Relaxed structures from a DFT study of Ge on In's site at the In core of the 30° Shockley partial in InP (F-43m)

They can include metastable forms and reference structures, such as a clean host or a free molecule. Learned potentials proposed many of the starting structures, and made any amorphous part.

The defect in the dipole's cell (GeIn287P288, charge +1), relaxed in r2SCAN:
576
Lattice="22.3452 -20.4671 0.9988 21.172 20.4671 -0.9253 0 0 16.707" pbc="T T T"
P 13.006 9.791 -0.41
In 27.544 7.222 -0.262
P 27.514 9.776 -0.259
In 15.434 10.633 -0.279
In 29.911 10.637 -0.343
P 15.468 13.197 -0.254
P 17.894 6.39 -0.231
P 25.141 6.375 -0.201
In 20.313 7.228 -0.197
P 20.285 9.783 -0.21
In 22.698 10.629 -0.206
P 22.7 13.185 -0.164
In 17.894 14.042 -0.174
In 25.106 14.035 -0.199
P 17.965 16.602 -0.081
P 25.13 16.59 -0.113
In 20.391 17.469 -0.056
In 15.861 0.442 0.032
P 13.524 -0.481 0.139
In 28.007 -2.976 0.228
In 13.55 -3.036 0.294
P 32.949 -3.739 0.358
In 11.179 -6.57 0.486
In 32.944 -6.328 0.48
P 11.229 -4.054 0.496
P 8.74 -7.289 0.621
In 6.348 -3.009 0.74
In 35.356 -2.912 0.865
P 6.392 -0.445 0.874
In 4.058 0.468 0.996
P 42.95 -0.439 1.102
In 40.559 0.43 1.166
P 4.407 3.003 1.248
In 6.86 3.833 1.307
P 35.456 -0.322 1.359
P 6.922 6.391 1.421
In 35.921 3.852 1.538
P 9.976 -0.639 1.632
P 35.949 6.403 1.564
In 9.361 7.206 1.616
P 11.892 2.921 1.717
P 33.513 2.968 1.724
In 31.145 7.28 1.695
P 31.134 9.823 1.729
In 11.797 10.671 1.66
In 14.302 3.826 1.841
P 14.244 6.384 1.76
P 28.758 6.394 1.823
In 16.668 7.23 1.847
P 16.654 9.79 1.82
In 26.311 10.628 1.837
P 19.183 2.976 1.949
P 26.42 2.971 1.949
In 28.807 3.841 1.877
P 21.523 6.378 1.899
In 23.933 7.225 1.888
P 23.903 9.78 1.88
In 19.075 10.633 1.877
P 19.093 13.192 1.918
P 26.306 13.183 1.875
In 21.508 14.044 1.934
P 31.464 -0.342 1.986
In 21.594 3.823 1.962
P 21.566 16.602 2.029
In 23.978 17.468 2.002
P 24.186 -0.441 2.103
In 12.245 0.409 2.142
In 19.35 0.427 2.13
In 26.582 0.42 2.059
P 16.949 -0.427 2.183
P 19.532 -17.479 2.301
In 21.942 -16.613 2.252
P 22.009 -14.056 2.338
In 24.427 -13.203 2.342
In 21.997 -6.394 2.338
P 21.934 -3.838 2.261
In 17.104 -2.981 2.298
In 24.346 -2.992 2.267
In 17.189 -13.21 2.401
P 17.196 -10.654 2.429
P 24.454 -10.641 2.372
In 19.606 -9.8 2.377
In 26.876 -9.791 2.416
P 19.584 -7.243 2.358
P 26.878 -7.226 2.383
In 14.754 -6.405 2.449
P 14.711 -3.849 2.409
P 29.273 -3.789 2.353
In 31.7 -2.911 2.407
Ge 33.539 0.7 2.415
In 29.301 -6.365 2.456
In 9.964 -3.105 2.479
P 31.729 -10.683 2.559
In 12.376 -9.821 2.567
P 12.359 -7.272 2.61
P 34.166 -7.216 2.592
In 7.535 -6.44 2.717
In 36.598 -6.39 2.815
P 7.561 -3.888 2.778
In 7.824 0.428 2.805
P 36.654 -3.819 2.902
In 39.11 -3.008 3.012
P 2.968 -0.439 3.103
P 39.345 -0.455 3.229
In 0.58 0.437 3.162
In 36.972 0.403 3.355
P 8.135 2.929 3.378
P 37.113 2.971 3.588
In 10.593 3.725 3.744
P 10.585 6.31 3.726
In 34.776 7.269 3.667
In 32.353 3.973 3.794
P 32.351 6.494 3.781
In 13.002 7.213 3.831
P 13.007 9.789 3.768
In 29.927 10.652 3.83
P 17.887 6.376 3.948
In 27.55 7.243 3.914
P 27.524 9.795 3.917
In 15.43 10.642 3.896
P 15.453 13.21 3.919
P 15.526 2.971 3.967
P 30.012 2.986 3.959
In 17.952 3.819 4.023
In 25.21 3.827 4.03
P 25.149 6.382 3.974
In 20.306 7.224 3.983
P 20.286 9.782 3.967
In 22.7 10.634 3.973
P 22.715 13.193 4.013
In 17.882 14.043 4.007
In 25.125 14.051 3.979
In 30.136 0.422 4.079
P 22.812 2.971 4.058
P 17.942 16.602 4.11
P 25.19 16.613 4.062
In 20.365 17.464 4.125
P 20.588 -0.436 4.203
P 27.763 -0.447 4.173
In 15.662 0.425 4.234
In 22.981 0.421 4.182
P 23.13 -17.473 4.339
In 25.552 -16.611 4.343
In 20.723 -2.988 4.344
In 18.338 -16.617 4.4
P 25.629 -14.053 4.435
In 20.802 -13.203 4.431
P 23.215 -7.238 4.434
In 18.381 -6.395 4.449
P 18.322 -3.84 4.379
P 25.576 -3.84 4.374
In 27.994 -2.991 4.416
P 13.223 -0.436 4.368
P 18.391 -14.059 4.477
In 28.055 -13.207 4.5
P 20.816 -10.644 4.463
P 28.093 -10.643 4.516
In 16.004 -9.8 4.527
In 23.232 -9.796 4.456
P 15.978 -7.25 4.519
In 25.635 -6.397 4.459
P 33.004 -3.737 4.543
In 13.477 -2.987 4.476
P 13.603 -10.659 4.622
In 30.52 -9.795 4.626
P 30.536 -7.217 4.564
In 11.116 -6.361 4.672
In 32.957 -6.328 4.655
P 11.059 -3.77 4.69
P 8.735 -7.262 4.797
In 6.435 -3.001 4.909
In 35.464 -2.993 5.019
P 6.734 -0.441 4.999
In 4.289 0.427 5.138
In 33.614 0.662 5.192
P 42.868 -0.442 5.289
In 40.48 0.431 5.368
P 4.444 2.982 5.414
P 35.828 -0.479 5.463
In 6.883 3.816 5.464
P 6.933 6.379 5.583
In 35.967 3.914 5.683
P 35.98 6.454 5.745
P 33.572 3.11 5.836
In 9.364 7.205 5.784
In 11.795 10.67 5.836
P 11.841 2.886 5.925
P 14.23 6.361 5.942
In 31.142 7.285 5.894
P 31.133 9.827 5.907
In 14.273 3.795 6.03
In 28.796 3.845 6.033
P 28.755 6.398 5.996
In 16.656 7.22 6.022
P 16.647 9.783 5.992
In 26.309 10.622 6.015
P 31.478 -0.39 6.136
P 19.19 2.976 6.123
P 26.411 2.971 6.123
In 21.6 3.823 6.139
P 21.526 6.377 6.075
In 23.936 7.223 6.064
P 23.902 9.778 6.058
In 19.07 10.628 6.053
P 19.093 13.188 6.089
P 26.299 13.176 6.059
In 21.509 14.044 6.106
P 21.571 16.604 6.194
In 23.983 17.477 6.159
P 16.971 -0.436 6.279
P 24.165 -0.443 6.29
In 19.366 0.426 6.265
In 26.555 0.42 6.256
In 21.927 -16.613 6.433
P 21.932 -3.836 6.446
In 24.344 -2.993 6.448
P 19.514 -17.48 6.481
P 22.001 -14.056 6.514
In 24.416 -13.198 6.521
P 24.448 -10.64 6.548
P 19.586 -7.234 6.543
In 21.998 -6.391 6.519
P 14.712 -3.858 6.535
P 29.267 -3.812 6.527
In 17.104 -2.988 6.454
In 17.214 -13.182 6.58
P 17.206 -10.631 6.613
In 19.616 -9.789 6.558
In 26.871 -9.796 6.596
P 26.871 -7.233 6.559
In 14.761 -6.412 6.606
In 29.294 -6.379 6.635
In 31.692 -2.925 6.566
In 12.104 0.402 6.564
P 31.729 -10.685 6.732
In 12.377 -9.826 6.704
P 12.362 -7.279 6.699
P 34.163 -7.22 6.774
In 7.529 -6.455 6.907
In 9.927 -3.104 6.919
In 36.597 -6.406 7.014
P 7.529 -3.908 7
P 36.65 -3.845 7.128
In 39.089 -2.995 7.207
P 2.997 -0.427 7.191
In 7.678 0.444 7.234
In 0.6 0.436 7.279
P 39.289 -0.439 7.455
In 36.905 0.466 7.606
P 8.088 2.964 7.582
P 9.931 -0.63 7.744
P 37.096 3.015 7.765
In 34.764 7.288 7.847
In 10.559 3.743 7.941
P 10.574 6.323 7.905
P 13.005 9.79 7.945
In 32.36 3.896 7.95
P 32.36 6.447 7.953
In 12.995 7.216 8.008
In 29.913 10.635 8.01
P 15.556 2.976 8.14
P 29.997 3.001 8.116
P 17.893 6.392 8.123
In 27.547 7.223 8.097
P 20.283 9.785 8.145
P 27.515 9.776 8.096
In 15.434 10.631 8.076
P 15.465 13.194 8.103
In 30.187 0.46 8.192
P 22.811 2.967 8.239
In 17.968 3.839 8.195
In 25.213 3.82 8.214
P 25.143 6.374 8.154
In 20.313 7.229 8.159
In 22.697 10.63 8.151
P 22.698 13.186 8.192
In 17.89 14.042 8.181
In 25.105 14.035 8.157
P 25.128 16.591 8.243
P 27.798 -0.436 8.327
P 17.962 16.601 8.278
In 20.386 17.47 8.3
P 20.543 -0.431 8.388
In 15.862 0.442 8.387
In 22.949 0.414 8.367
P 23.136 -17.476 8.506
In 25.561 -16.616 8.502
P 25.581 -3.838 8.548
In 20.706 -2.983 8.521
P 13.524 -0.48 8.494
In 18.333 -16.614 8.585
P 25.631 -14.058 8.601
In 20.804 -13.203 8.612
P 20.821 -10.645 8.641
In 23.235 -9.797 8.636
P 23.219 -7.239 8.611
In 18.367 -6.387 8.628
In 25.636 -6.395 8.636
P 18.299 -3.831 8.558
In 13.551 -3.036 8.648
In 27.999 -2.981 8.585
P 18.395 -14.056 8.657
In 28.06 -13.224 8.667
P 28.092 -10.657 8.69
In 15.989 -9.791 8.707
P 15.959 -7.236 8.701
P 30.53 -7.23 8.742
P 32.98 -3.745 8.718
P 13.577 -10.626 8.802
In 30.517 -9.806 8.802
In 11.18 -6.569 8.839
In 32.949 -6.328 8.834
P 11.229 -4.054 8.849
P 8.742 -7.291 8.973
In 6.347 -3.011 9.096
In 35.418 -2.932 9.204
P 6.388 -0.446 9.23
In 4.052 0.466 9.352
P 42.947 -0.438 9.454
In 40.553 0.426 9.521
P 35.621 -0.399 9.634
P 4.404 3.001 9.603
In 6.857 3.831 9.661
P 6.92 6.388 9.775
In 35.926 3.893 9.878
P 35.973 6.441 9.915
P 9.975 -0.64 9.988
P 33.524 3.122 10.034
In 9.358 7.203 9.969
In 11.794 10.67 10.015
P 11.892 2.921 10.071
P 14.243 6.384 10.115
In 31.15 7.279 10.053
P 31.136 9.824 10.082
In 14.302 3.826 10.195
In 28.824 3.826 10.236
P 28.766 6.384 10.175
In 16.667 7.232 10.202
In 23.937 7.223 10.244
P 16.651 9.792 10.177
P 23.906 9.779 10.235
In 19.072 10.635 10.233
In 26.314 10.626 10.192
P 26.307 13.181 10.229
P 31.27 -0.457 10.309
P 19.185 2.976 10.303
P 26.429 2.967 10.302
In 21.597 3.821 10.319
P 21.526 6.377 10.254
P 19.088 13.195 10.275
In 21.504 14.046 10.29
In 26.581 0.415 10.412
P 21.56 16.605 10.387
In 23.973 17.469 10.357
P 16.955 -0.426 10.537
P 24.183 -0.442 10.455
In 12.245 0.409 10.497
In 19.357 0.427 10.485
In 21.934 -16.619 10.607
P 21.931 -3.837 10.613
In 24.344 -2.994 10.619
P 19.525 -17.483 10.655
P 22.005 -14.062 10.691
In 24.422 -13.212 10.696
P 24.445 -10.652 10.726
In 19.613 -9.791 10.73
P 19.586 -7.236 10.711
P 26.857 -7.25 10.736
In 21.998 -6.391 10.691
P 29.233 -3.842 10.704
In 17.106 -2.979 10.652
In 31.649 -2.957 10.737
In 33.51 0.656 10.669
In 17.205 -13.188 10.755
P 17.205 -10.636 10.782
In 26.866 -9.81 10.769
In 14.756 -6.403 10.803
In 29.277 -6.401 10.809
P 14.713 -3.847 10.763
In 9.964 -3.106 10.832
P 31.726 -10.687 10.912
In 12.378 -9.818 10.923
P 34.163 -7.22 10.95
P 12.36 -7.269 10.964
In 7.538 -6.445 11.073
P 7.562 -3.892 11.132
In 36.596 -6.401 11.18
In 7.822 0.428 11.158
P 36.655 -3.84 11.276
In 39.102 -3.01 11.374
P 2.958 -0.437 11.46
In 0.565 0.434 11.523
P 39.363 -0.46 11.597
In 36.978 0.377 11.709
P 8.134 2.928 11.732
P 37.096 2.959 11.928
In 34.777 7.272 12.019
In 10.592 3.725 12.098
P 10.584 6.31 12.08
P 32.35 6.509 12.148
P 13.005 9.79 12.124
In 32.377 3.984 12.15
In 13 7.214 12.185
In 29.934 10.641 12.191
P 15.526 2.97 12.321
P 30.037 2.965 12.308
P 17.887 6.376 12.301
P 25.157 6.377 12.329
In 20.307 7.223 12.335
In 27.56 7.236 12.267
P 20.286 9.782 12.32
P 27.528 9.79 12.271
In 15.428 10.644 12.256
In 22.701 10.633 12.325
P 15.449 13.211 12.288
In 25.125 14.051 12.331
In 30.119 0.388 12.436
P 22.82 2.969 12.413
In 17.953 3.818 12.376
In 25.221 3.82 12.386
P 22.715 13.193 12.365
In 17.877 14.045 12.366
P 25.19 16.613 12.415
P 27.735 -0.456 12.541
In 22.995 0.418 12.544
P 17.933 16.605 12.475
In 20.357 17.466 12.485
P 20.597 -0.435 12.561
In 15.664 0.425 12.587
P 23.123 -17.476 12.695
In 25.547 -16.615 12.698
P 18.324 -3.838 12.733
P 25.563 -3.849 12.727
In 20.726 -2.987 12.699
P 13.224 -0.437 12.722
In 18.317 -16.626 12.753
P 18.39 -14.065 12.829
P 25.626 -14.057 12.79
In 20.799 -13.208 12.785
P 20.813 -10.649 12.817
In 23.228 -9.801 12.81
P 23.208 -7.244 12.788
In 18.383 -6.392 12.804
In 25.627 -6.405 12.813
In 13.478 -2.988 12.83
In 27.979 -2.999 12.763
In 28.051 -13.212 12.855
P 28.09 -10.649 12.87
In 16.006 -9.796 12.881
P 15.979 -7.246 12.874
P 30.532 -7.227 12.916
P 32.987 -3.734 12.886
P 13.606 -10.654 12.978
In 30.517 -9.801 12.981
In 11.117 -6.363 13.027
In 32.949 -6.319 13.007
P 11.06 -3.772 13.044
P 8.739 -7.271 13.153
In 6.435 -3.002 13.261
In 35.449 -2.978 13.375
P 6.733 -0.441 13.352
In 4.287 0.427 13.491
In 33.59 0.643 13.463
P 42.854 -0.44 13.658
In 40.459 0.427 13.747
P 35.826 -0.477 13.841
P 4.444 2.981 13.768
In 6.883 3.816 13.818
P 6.932 6.379 13.938
In 35.951 3.902 14.027
P 35.981 6.445 14.095
In 9.364 7.206 14.138
P 33.57 3.089 14.204
In 11.794 10.676 14.19
P 11.841 2.886 14.278
P 14.23 6.361 14.295
In 31.154 7.267 14.269
P 16.649 9.78 14.347
P 31.137 9.814 14.274
In 14.273 3.795 14.383
In 28.813 3.835 14.37
P 21.527 6.376 14.427
P 28.761 6.39 14.353
In 16.657 7.218 14.376
In 23.937 7.221 14.413
P 23.903 9.776 14.409
In 19.071 10.627 14.406
In 26.31 10.621 14.366
P 19.095 13.186 14.442
P 26.3 13.174 14.411
P 31.47 -0.387 14.511
P 19.191 2.975 14.476
P 26.424 2.967 14.481
In 21.602 3.822 14.491
In 21.51 14.044 14.459
P 21.573 16.603 14.546
In 23.984 17.477 14.512
P 16.973 -0.437 14.633
In 19.368 0.425 14.618
In 26.576 0.416 14.634
P 24.179 -0.441 14.66
P 19.502 -17.483 14.837
In 21.917 -16.617 14.789
P 21.933 -3.836 14.802
In 17.104 -2.989 14.808
In 24.345 -2.993 14.803
P 21.996 -14.059 14.87
In 17.211 -13.186 14.929
In 24.412 -13.201 14.875
P 24.445 -10.643 14.902
In 19.615 -9.79 14.911
In 26.867 -9.8 14.949
P 19.586 -7.235 14.897
P 26.865 -7.238 14.913
In 21.998 -6.392 14.874
P 14.712 -3.859 14.889
P 29.253 -3.821 14.874
In 31.667 -2.912 14.9
In 12.104 0.402 14.917
P 17.206 -10.634 14.967
In 14.76 -6.414 14.961
In 29.288 -6.385 14.982
P 31.728 -10.684 15.088
In 12.377 -9.83 15.059
P 12.362 -7.282 15.055
P 34.159 -7.213 15.127
In 7.53 -6.456 15.259
In 9.928 -3.104 15.272
In 36.588 -6.387 15.378
P 7.529 -3.909 15.352
P 36.625 -3.818 15.503
P 2.998 -0.427 15.545
In 39.072 -2.988 15.568
In 0.603 0.437 15.634
In 7.68 0.445 15.585
P 39.245 -0.432 15.845
P 8.09 2.964 15.934
In 36.843 0.475 15.975
P 9.932 -0.63 16.096
P 37.084 3.015 16.123
In 34.764 7.273 16.195
In 10.561 3.744 16.294
In 32.373 3.841 16.304
P 10.575 6.324 16.259
P 32.372 6.402 16.336
In 12.997 7.217 16.361
P 15.555 2.975 16.493
P 29.994 3.009 16.479
In 17.968 3.837 16.546
In 30.24 0.477 16.557
P 22.811 2.967 16.592
In 25.213 3.821 16.561
P 20.542 -0.432 16.743
P 27.849 -0.427 16.714
In 22.946 0.414 16.724
P 23.137 -17.475 16.858
In 18.328 -16.617 16.943
In 25.561 -16.614 16.855
P 18.298 -3.834 16.913
P 25.589 -3.832 16.905
In 20.705 -2.985 16.876
P 18.389 -14.06 17.01
P 25.632 -14.056 16.954
In 20.799 -13.204 16.967
In 28.061 -13.221 17.022
P 28.092 -10.654 17.044
P 20.82 -10.646 16.995
In 23.235 -9.795 16.991
P 23.222 -7.237 16.966
In 18.365 -6.391 16.983
In 25.641 -6.391 16.99
In 15.987 -9.798 17.06
P 15.957 -7.242 17.056
P 30.527 -7.225 17.094
P 13.576 -10.64 17.157
In 30.517 -9.802 17.157
